First-principles data

Task: estimate the r2SCAN+D3(BJ)-ATM result for AsBeCs₂PRb₂ [#160] (+1.5% equibiaxial strain in (0001)).
Answer: theoretical energy band gap 1.1 eV

Task: estimate the DFT (LDA) result for Ba4SeTe3 [Pmmm] (at 4.5 GPa).
Answer: average volume per atom 35 Å^3/atom

Task: estimate the r2SCAN+rVV10 result for TeY₂Zn₂ [#187].
Answer: average volume per atom 24 Å^3/atom

Q: What does DFT-r2SCAN give for Ir₂Nb [#139]?
A: The softest optical mode frequency at q = 0 (negative if unstable) is 63.13 cm⁻¹.

Q: What does DFT-r2SCAN give for Cd₉Li [#123]?
A: The density ρ is 8.077 g/cm3, the average nearest-neighbor distance ⟨dNN⟩ is 3.041 Å, the unit-cell edge length a is 3.162 Å and the mean distance between the cadmium site and the 12 closest atoms is 3.111 Å.

Q: What does DFT-PBEsol give for BaCaO₈Sn₃ [#8]?
A: The ε(0) is 10.

Q: What does DFT-HSE06 give for NiV₂ [#69] (+1% equibiaxial strain in (010))?
A: The theoretical energy band gap is 0.0 eV.

Q: What does DFT-HSE06 give for L10 MnPd [#123] (+1% biaxial strain in (001), no Poisson relaxation)?
A: The magnetization M is 0.0 μ_B/atom.

Q: What does MACE-MPA-0 (machine-learned potential) give for AgBaGa₃ [#107] (+1.6% equibiaxial strain in (001)) (remark: without LO-TO splitting)?
A: The highest optical phonon frequency at Γ is 141 cm⁻¹.

Q: What does DFT-HSE06 give for AlLaTe₂ [#6] (remark: without LO-TO splitting)?
A: The highest optical phonon frequency at Γ is 286 cm⁻¹.

Q: What does DFT-PBEsol give for MgTaRuIr [F-43m]?
A: The longitudinal wave velocity of the polycrystalline aggregate is 5.378 km s⁻¹, the aggregate shear-wave velocity VS is 3.004 km s⁻¹ and the Debye temperature derived from elastic moduli is 404.2 K.

Task: estimate the HSE12s result for Y2Ni2Sn [Immm].
Answer: density of states within about 0.2 eV of the Fermi energy 0.347 states/eV per atom

Q: What does DFT-r2SCAN give for LaIrGa3 [I4mm]?
A: The softest optical mode frequency at q = 0 (negative if unstable) is 63.55 cm⁻¹.

Task: estimate the DFT-PBEsol result for CuTa₅ [#65].
Answer: softest optical mode frequency at q = 0 (negative if unstable) 85.68 cm⁻¹

Q: What does MACE-MPA-0 (machine-learned potential) give for S₆Si₂Ti [#162] (remark: without LO-TO splitting)?
A: The highest optical phonon frequency at Γ is 308 cm⁻¹.

Q: What does PBEsol+DMFT give for CN₃Nb₂V₂ [#6]?
A: The highest long-lived on-site d-electron moment in the paramagnetic (PM) phase is 0.427 μB, the largest equal-time local magnetic moment of any d shell is 1.805 μB and the quasiparticle mass enhancement factor m*/mb is 1.391.

Q: What does CHGNet 0.3.0 (machine-learned potential) give for tetragonal yttrium dicarbide (under uniaxial strain of +2% in the [110] direction, other dimensions fixed)?
A: The E(ε) − E(0) is 2.633 meV per atom and the tension-positive uniaxial stress is 2.619 GPa.

Q: What does DFT-PBEsol give for BaCrO₆SrTa [#216] (remark: not the ground state)?
A: The formation energy from the elements is -2.9 eV atom⁻¹.

In experiments on YGe (Cmcm), the band gap is 0 eV (metallic, no gap).
Task: estimate the HSE12 result for YGe [P21/m].
Answer: theoretical energy band gap 0.0 eV

Task: estimate the SCAN+rVV10 result for Ga₃Ge [#225].
Answer: average volume per atom 18 Å^3/atom

Q: What does MACE-MPA-0 (machine-learned potential) give for AgRhTi₄ [#123]?
A: The average volume per atom is 16 Å^3/atom.

Task: estimate the DFT-HSE06 result for OSSr₂ [#166] (lattice fixed to that of Ba₂OS).
Answer: average nearest-neighbor distance ⟨dNN⟩ 2.927 Å and mean distance between the strontium site and the 6 closest atoms 2.982 Å

Task: estimate the DFT (LDA) result for S₂Se₄TiZr₂ [#156].
Answer: average volume per atom 21 Å^3/atom

Task: estimate the PET-MAD-S 1.6 (machine-learned potential) result for AlCs₂H₆Li [#164].
Answer: incompressibility 17 GPa